Computed values

HSE06 run on CdZn3S3Se (R3m), +1.5% shear strain between [0001] and [11-20] finished: calculated direct gap Eg,dir = 2.319 eV, strain energy Es = 0.362 meV/atom, σ_shear = 0.350 GPa
PBEsol run on Cs4NaLi3Se4 (I-42m) finished: formation energy = -1.18 eV/atom
HSE06+BSE run on NaYAs2O7 (C2), -2% uniaxial strain along [100] finished: binding energy of the lowest Q = 0 exciton = 1.150 eV, spectral position of the lowest-energy bright exciton = 4.769 eV, index of refraction at 589 nm (excitons included) = 1.808
HSEsol run on NiPdSi4 (P4/mmm) (remark: doubtful: it includes the strain energy of another functional's geometry) finished: NiSi2–PdSi2 mixing energy (Fm-3m endmembers as reference) = 16.25 meV/atom
PBEsol run on CsHgBrICl (P2_1/m) finished: average high-frequency dielectric constant = 3.536, long-wavelength refractive index n∞ averaged over polarisation directions = 1.880
SOGGA11 run on Cs2HgPbSe4 (I-4) finished: Debye temperature from elastic wave velocities = 103.6 K
HSE06 run on InAl3P2Sb2 (R3m), +1% biaxial strain in the (0001) plane (remark: without LO-TO splitting) finished: highest optical phonon frequency at Γ = 435 1/cm
optB88-vdW run on Mg2ZnCd3Se4Te2 (P1) (remark: doubtful: it includes the strain energy of another functional's geometry) finished: formation energy = -0.76 eV/atom